Computed values

Crystal, Symmetry, Case, Method, Remark, Formation energy [eV]
intermetallic NiAu4Cu2, "I4/mmm, #139", "V_Ni (q = 0), pure-element reservoirs, 28-atom supercell", vdW-DF-cx, doubtful: it includes the strain energy of another functional's geometry, 0.82
Rh2PdSb, I4/mmm, "neutral Rh vacancy, 32-atom cell, from the pure elements", HSE06, doubtful: it includes the strain energy of another functional's geometry, 0.40
zirconium telluride ZrTe, -, "Zr_Te (q = 0) in a sheet, Zr-rich environment, 36 atoms per supercell", PET-OMat-S (machine-learned potential), -, 1.53
intermetallic CrFe2Al, "P4/mmm, #123", "V_Al (q = 0), pure-element reservoirs, 32-atom supercell", PBEsol, -, 2.91
calcium platinum silicide CaPt3Si, "I4mm, #107", "O_i (q = 0), pure-element reservoirs, 25-atom supercell", HSE06, doubtful: it includes the strain energy of another functional's geometry, -0.82
Fe3GeTe2, P63/mmc, "neutral Fe vacancy (11-fold site), 36-atom cell, from the pure elements", N12, doubtful: it includes the strain energy of another functional's geometry, 1.13
Rb2KTlI4, P2/m, "neutral I vacancy (next to 1 K, 3 Rb and 2 Tl), 32-atom cell, from the pure elements", HSE06, doubtful: it includes the strain energy of another functional's geometry, 3.37
Zr5C3N2, "R-3m, #166", "H_i (q = 0), pure-element reservoirs, 40-atom supercell", HSE06, doubtful: it includes the strain energy of another functional's geometry, 1.12
intermetallic TaPd14Cu, "P4/mmm, #123", "Cu_Pd (q = 0) (site 5 of 5), pure-element reservoirs, 32-atom supercell", PET-OMat-S (machine-learned potential), -, -0.04
Zn2TiO4, Fd-3m, "neutral Ti vacancy, 28-atom cell, from the pure elements", MS-B86bl, doubtful: it includes the strain energy of another functional's geometry, 13.11
intermetallic Ca2PdAu, "P4/mmm, #123", "H_i (q = 0), pure-element reservoirs, 32-atom supercell", PET-OMAD-S (machine-learned potential), -, -0.56
tin zinc oxide SnZnO2, "P-1, #2", "Sn_i (q = 0), pure-element reservoirs, 32-atom supercell", PBEsol, -, 1.98
intermetallic Mg9LaRh3, "P-1, #2", "Rh_Mg (q = 0) (next to 8 Mg and 2 Rh), pure-element reservoirs, 26-atom supercell", MACE-MPA-0 (machine-learned potential), -, -0.85
Pb6S2SeTe3, "C2/m, #12", "V_Pb (q = 0) (site 2 of 2), pure-element reservoirs, 36-atom supercell", r²SCAN, doubtful, 2.19
copper indium telluride CuInTe2, "R3m, #160", "In_Cu (q = 0), pure-element reservoirs, 28-atom supercell", HSE06, doubtful: it includes the strain energy of another functional's geometry, 1.39
CaLaPt2Ni6B2, "P6/mmm, #191", "B_Pt (q = 0), pure-element reservoirs, 36-atom supercell", HSE06, doubtful: it includes the strain energy of another functional's geometry, 2.46
GeSi15, "R3, #146", "V_Si (q = 0) (site 6 of 7), Si-rich environment, 32 atoms per supercell", LAK, doubtful: it includes the strain energy of another functional's geometry, 2.56
intermetallic CaScPt2Al, "I-4m2, #119", "Ca_Sc (q = 0), pure-element reservoirs, 45-atom supercell", HSE06, doubtful: it includes the strain energy of another functional's geometry, 1.54
Cd5ZnSe4Te2, Cm, "neutral Se vacancy (site 3 of 4), 36-atom cell, from the pure elements", HSE06, -, 3.10
lanthanum rhodium gold arsenide La2Rh4AuAs3, "P-4m2, #115", "Rh_i (q = 0), pure-element reservoirs, 30-atom supercell", PBEsol, -, 1.66
intermetallic ZrCuSn, "P31m, #157", "Cu_i (q = 0), pure-element reservoirs, 27-atom supercell", r²SCAN, -, 1.69
In4GaP2As3, P1, "neutral Ga-on-P antisite (next to 2 Ga and 2 In), 30-atom cell, from the pure elements", PET-OMat-S (machine-learned potential), -, 1.60
SrCuAs, I41md, "neutral Cu-on-As antisite, 54-atom cell, from the pure elements", vdW-DF2, doubtful: it includes the strain energy of another functional's geometry, 1.90
barium strontium titanium oxide Ba2SrTi3O9, "Cmm2, #35", "V_O (q = 0) (site 4 of 4), pure-element reservoirs, 30-atom supercell", r²SCAN, -, 5.82